[PBE+D3] ordered Mg0.5Zn0.5Te (P3m1), -2.4% isotropic strain within the (0001) plane: electron effective mass = 0.13 m_e
[r²SCAN+rVV10] PbSbS2Br (C2/m), uniaxial [100] strain of +2%, laterally clamped: electron effective mass = 0.36 m_e
[GGA-PBE] ordered ZnS0.2Se0.4Te0.4 (R3m): electron effective mass = 0.08 m_e
[GGA-PBEsol] TaSbO5 (Cmcm): electron effective mass = 0.43 m_e